Computed values

| Crystal | Symmetry | Theory | Result |
|---|---|---|---|
| tetragonal Ag₁₅In₄Sn | P4/mmm, No. 123 | DFT (r2SCAN) | ρ × λ (worst axis) 12.5 ×10⁻¹⁶ Ω m² |
| tetragonal ScZrCu₄Al₂ | P4/mmm, No. 123 | DFT (r2SCAN) | Sc 3d projected DOS at the Fermi level (states/eV per Sc atom) 0.37; Zr 4d projected DOS at the Fermi level (states/eV per Zr atom) 0.46; Cu 3d projected DOS at the Fermi level (states/eV per Cu atom) 0.060; Al 3p projected DOS at the Fermi level (states/eV per Al atom) 0.20 |
| monoclinic Sc₃RhC₄ | C2/m, No. 12 | DFT (r2SCAN) | elastic shear modulus 126 GPa; Young's modulus (Y) 309 GPa; negative ratio of transverse to axial strain 0.23; mass per unit volume 5.12 g/cc; incompressibility K 187 GPa; universal anisotropic index 0.06 |
| CoNiIr | Imm2 | DFT (r2SCAN) | magnitude of the Co spin magnetic moment with spin-orbit coupling 2.06 μ_B; magnitude of the Ni spin magnetic moment with spin-orbit coupling 0.75 μ_B; magnitude of the Ir spin magnetic moment with spin-orbit coupling 0.66 μ_B; total spin magnetization with SOC 3.30 μB per formula unit |